| crystal | symmetry | system | experimental value | method | remark | result |
|---|---|---|---|---|---|---|
| W₄SeS₂Te₅ | #8 | - | - | r²SCAN+rVV10 | - | average distance from Se to its 3 nearest neighbors 2.549 angstrom; average distance from S to its 3 nearest neighbors 2.423 angstrom |
| Tl₂InTiCl₆ | #148 | Br-on-Cl substitution (Br_{Cl}), 1 in 18 | - | r2SCAN | - | unit-cell edge length a 7.925 angstrom; c lattice constant 16.51 angstrom; mean separation between the doped site and its nearest neighbour (NN) 2.661 angstrom; volumetric strain based on volume per atom 1.422 % |
| ZrTa₂Ir₂Ga₂(10-11) slab | #166 | 11.1 Å film | - | OFR2 | doubtful: it includes the strain energy of another functional's geometry | surface energy per unit area 2.32 J m-2 |
| MgCdS₂(010) slab | #33 | 12.2 Å film | - | PBEsol | - | surface energy per unit area 0.49 J m-2 |
| SrHgPb | #36 | Ta-on-Sr substitution (Ta_{Sr}), 1 in 8 | - | rev-vdW-DF2 | - | DOS within ~0.4 eV of E_F 0.442 states/eV per atom |
| Sr₄Pt₃Ga | #25 | - | - | TASK | - | DOS within ~0.4 eV of E_F 0.325 states/eV per atom |
| beta-cristobalite-type GeO₂ | #122 | - | GeO2 (amorphous): refractive index 1.607 (at 589 nm) | PBEsol | - | strong optical absorption onset E_onset at 10 μm⁻¹ 4.559 eV; reflectance at 589 nm 7.557 %; n at 589 nm 1.758; imaginary part of the refractive index at 589 nm 0.000 |
| HfFe₂Ge | #225 | - | - | HSE06 | - | calculated largest gap near E_F 1.721 eV; calculated gap between the highest occupied and lowest unoccupied levels 1.721 eV |
| Fe₄Co₃Pd | #141 | - | - | PBEsol+DMFT | - | largest paramagnetic-state d-shell local moment at long times 2.448 Bohr magnetons; largest equal-time local magnetic moment of any d shell 2.700 Bohr magnetons |
| Cd4HgS4Te | Imm2 | (100) surface, 8.5 Å film | - | LDA | doubtful: it includes the strain energy of another functional's geometry | surface energy per unit area 0.45 J m-2 |
| UPt₂Sn(11-20) slab | #194 | 10.3 Å film | bulk UPt2Sn (ZrPt2Al type, P63/mmc): band gap 0 eV (a metal, no gap) | PBEsol | - | calculated E_g 0.00 eV |
| WAl5 | P6322 | Mg substituting for W, 1 in 8 | - | OFR2 | - | DOS within ~0.4 eV of E_F 0.269 states/eV per atom |